* ordered Hf$_{0.25}$Zr$_{0.75}$W$_2$ (R3m): r2SCAN volume per atom 18.4 Å^3/atom
* Sc$_5$Rh$_4$Al (P4/mmm): r2SCAN width of the photon-energy range with hyperbolic dispersion 0.00 eV, mean imaginary part of the interband dielectric function from 800 to 2500 nm 42